First-principles data

GeGa2O4 in Ama2, under biaxial strain of +1% in the (010) plane by HSE12 -> calculated lowest direct bandgap 5.101 eV
Cr2MoVN4 in P3m1, under biaxial strain of +1.6% in the (0001) plane by r2SCAN -> calculated band gap Eg 0.00 eV
Sc6Se3TeO2 in C2/m by SevenNet-l3i5 (machine-learned potential) -> S-wave velocity of the polycrystalline material 3.064 km/s, Debye temperature from elastic wave velocities 389.0 K
MoCu2Au2 in P-3m1 by EAM (force field) -> G_VRH 29.21 GPa, VRH-averaged elastic modulus E 81.50 GPa, single-crystal elastic constant C11 181.5 GPa, single-crystal elastic constant C12 121.7 GPa, single-crystal elastic constant C13 93.21 GPa, single-crystal elastic constant C33 187.5 GPa